According to r2SCAN, the MoP(0001) surface (P-6m2, hexagonal) (WC-type structure, 15.9 Å slab, cut between atomic planes 1.59 Å apart, with P outermost on one side and Mo on the other, reconstructed in a cell of 6.47 × 6.47 Å at 60°, on the side cut with Mo outermost, for the Mo atom 1.70 Å below the outermost atom) has a Bader charge of 0.59 e and a shortest Mo-P distance of 2.521 Å. At the r2SCAN level, the HfO2(100) surface (Pca21, orthorhombic) (polar orthorhombic structure, axes b < c < a, 15.7 Å slab, cut between atomic planes 0.17 Å apart, with O outermost on both sides, reconstructed in a cell of 7.13 × 7.13 Å, on one of the slab's two faces, for the O atom 0.16 Å below the outermost atom) (remark: may depend on the slab's thickness; not fully relaxed) shows a Bader charge of -1.29 e and a shortest O-Hf distance of 1.99 Å.